Computed values

crystal; symmetry; functional; energy of formation [eV/atom]
HfGaSi; Imma; r2SCAN; -0.2
BaGa2; Fd-3m; r2SCAN; -0.4